Simulation summary

With DFT (LDA), we obtain for inverse perovskite Sc₃InC an average DOS within approximately ±0.2 eV of the Fermi level of 0.154 states/eV per atom.
Calculations on Ti₂CSn MAX phase with WC yield an average DOS within approximately ±0.2 eV of the Fermi level of 0.455 states/eV per atom.